| Formula | Symmetry | Case | Functional | Result |
|---|---|---|---|---|
| WMo2BaSe3 | P2_1/m | - | PET-MAD-S 1.6 (machine-learned potential) | B_0 51 GPa |
| (0 1 0) Ga2Sc3N5 surface | Immm | 4.4 Å thick film | HSE06 hybrid DFT | calculated E_g 2.37 eV |
| Zn2Cd3Te5 | Cm | - | bond-order (force field) | lowest zone-centre optic mode frequency (negative when imaginary) 54.21 cm-1 |
| Ti4HfN5 | I4/mmm | Bi replacing Hf, 1 of 5 replaced | r2SCAN+SOC | electronic density of states near the Fermi level (within about 0.4 eV) 0.419 states/eV per atom |